First-principles data

Calculations on a hydrogen interstitial complexed with an oxygen interstitial in beta-Si3N4 (space group P63/m) (net magnetization 0 μB (q = +1), 1 μB (q = 0)) with DFT-HSE06 (remark: one charge is never the lowest (negative U)) yield a mass-weighted displacement ΔQ between the charge states (+1/0) of 2.81 amu^½ Å and a largest displacement of an atom between the charge states (+1/0) of 0.53 Å.
With transition-state theory on ωB97M-V//r2SCAN+rVV10, we obtain for the etch step CH3Cl(g) → CH3 (on 1 O) + Cl (on 1 Hf) (CH3Cl breaking its C-Cl bond) on clean (-111)-oriented slab of monoclinic HfO2 (cell area 1.31 nm²) (remark: not checked against measurements) a log10 of the rate of crossing the barrier in s⁻¹ (from the gas at 1 Torr, per free site, 250 °C) of -5.4, a log10 of the rate of crossing the barrier in s⁻¹ (from the gas at 1 Torr, per free site, 600 °C) of -2.4, a log10 of the rate constant of crossing the barrier in s⁻¹ (from the adsorbed state, 25 °C) of -12.0, a log10 of the rate constant of crossing the barrier in s⁻¹ (from the adsorbed state, 250 °C) of -1.4 and a log10 of the rate constant of crossing the barrier in s⁻¹ (from the adsorbed state, 600 °C) of 4.2.
Calculations on the polar Pca2₁ phase of HfO2 with 3.12 cat.% Sc and 3.12 cat.% Nb (no applied stress, one SQS realization with cell contents Hf30ScNbO64) with r2SCAN+rVV10 (remark: not checked against measurements) yield a lattice constant a of 5.228 Å, a lattice constant b of 5.013 Å and a lattice constant c of 5.040 Å.
With transition-state theory on HSE06-D3(BJ)//r2SCAN+rVV10, we obtain for the reaction [C2H3O2]* + Ru(C6H6)(chd) → [C2H3O2]Ru(C6H6)* + chd (Ru(C6H6)(chd) = (benzene)(1,3-cyclohexadiene)ruthenium) at a full inhibitor layer of acetic acid (bound by AcOH + OH* → C2H3O2* + H2O; 0.7 per nm²) on SiOCH model surface of methylated a-SiO2 (2.8 Si-CH3/nm², 1.4 OH/nm²) (1.45 nm² surface unit cell, gas-phase pressure of 10 Pa) (remark: not checked against measurements; from a constrained structure, not a true saddle; one patch of a glass that a learned potential made; the products lie above the transition state; the slab may have a lower form; with estimated vibrations) a log10 of the rate constant of the reaction from the adsorbed state in s⁻¹ (250 °C) of -20.0.
With PBE0-D3(BJ), we obtain for the gas-phase reaction [Sr(OtBu)2]2 → 2 Sr(OtBu)2 (remark: not checked against measurements) a dissociation enthalpy at 298 K of 256.4 kJ/mol and a reaction entropy at 298 K and 1 bar of 243 J/(mol K).
Calculations on an isolated pair of neutral O and Ne atoms (lowest electronic state found, relative to the separate atoms) with scalar-relativistic ωB97M-V (remark: not checked against measurements) yield an interaction energy (0.7 Å apart) of 65.52 eV, an interaction energy (0.8 Å apart) of 37.57 eV, an interaction energy (0.9 Å apart) of 22.37 eV, an interaction energy (1 Å apart) of 13.92 eV, an interaction energy (1.1 Å apart) of 9.082 eV and an interaction energy (1.2 Å apart) of 6.242 eV.
With a mean-field microkinetic model on optB88-vdW//rev-vdW-DF2 (worse than guessing on published processes), we obtain for NiSi2-on-NiSi2(111) thermal ALD (Si-terminated starting surface, Ni(CO)4 pulse, then SiCl4 pulse, then H2 pulse) (doses: 10 Pa for 2 s then 100 Pa for 10 s then 100 Pa for 10 s, with 5 s purges) (remark: this model missed its lab check; growth from the precursor alone may be false; the model has no sink for the precursor's carbon, so any that stays limits growth; saturation is unsure, as dense layers rebuild the surface; no growth of NiSi2, with solid SiC favoured; that may be false, as this functional puts deposition too far uphill; not yet steady) a net Ni growth per cycle (100 °C) of 0.0076 atoms/nm² and a net Si growth per cycle (100 °C) of 0.00 atoms/nm².
With HSE06 on r2SCAN geometries, we obtain for an O atom (bonded to 1 In and 2 Ga; 2.65 Å from the defect) at interstitial H (charge -1; as a hydroxyl; nearest metals Ga at 2.5 Å, In at 2.6 Å, Ga at 2.7 Å, Ga at 3.0 Å and Ga at 3.1 Å) in amorphous In-Ga oxide (In:Ga = 1:5) (remark: such values missed their lab check; a learned potential made the glass; metals trap two of the electrons, and in HSE06 such forms are almost never as stable as charge +1) a quadrupole coupling C_Q of ¹⁷O of 6.19 MHz.